Q: What does r2SCAN+rVV10//rev-vdW-DF2 give for the reaction Rh(C2H4)2(Cp)* → Rh(cyclo[CCHCHCHCH])(C2H4)2* + H* on Rh(111) precovered with 1.3 (Cp) per nm² (slab area 1.57 × 10⁻¹⁴ cm² per cell) (remark: the same calculation in rev-vdW-DF2 missed its lab check on clean surfaces' barriers; any barrier to entering the layer is left out; the slab's lower magnetic state isn't used)?
A: The E_TS relative to the gas-phase reactant is -0.93 eV.

Task: estimate the rev-vdW-DF2 result for the reaction N2H4* → NH2NH* + H* on Ru(0001) precovered with 1.3 PhEt per nm² (1.59 nm² cell, PhEt: ethylbenzene) (remark: this method missed its lab check on clean surfaces' barriers; any barrier to entering the layer is left out).
Answer: E_TS relative to the gas-phase reactant -0.49 eV

Q: What does RPBE//rev-vdW-DF2 give for the reaction Mo((CH3)3CN)2(N(CH3)2)2* → Mo(CH3C(CH2)(CH3)N)((CH3)3CN)(N(CH3)2)2* + H* on Mo(110) precovered with 9.1 O per nm² (slab area 1.75 × 10⁻¹⁴ cm² per cell)?
A: The E_TS relative to the gas-phase reactant is 3.35 eV and the ΔE_TS relative to the clean surface (gas-phase reference for both) is 2.84 eV.

Q: What does rev-vdW-DF2 give for the reaction Ir(MeCp)(cod)* → Ir(cyclo[CCH2CH2CHCHCH2CH2CH])(MeCp)* + H* on Ir(111) precovered with 1.2 (MeCp) per nm² (1.61 nm² cell, cod: 1,5-cyclooctadiene) (remark: this method missed its lab check on clean surfaces' barriers; the barrier may be too high, as the path starts above the reactants' lowest state; any barrier to entering the layer is left out)?
A: The E_TS relative to the gas-phase reactant is -0.39 eV.

Q: What does RPBE//rev-vdW-DF2 give for chlorine transfer from adsorbed SiHCl3 to the Si-terminated (10-11) surface of hexagonal MoSi2 to form adsorbed SiHCl2 (remark: the saddle is mainly another motion than the bond's breaking; further bonds break past the saddle)?
A: The E_TS relative to the gas-phase reactant is 0.90 eV.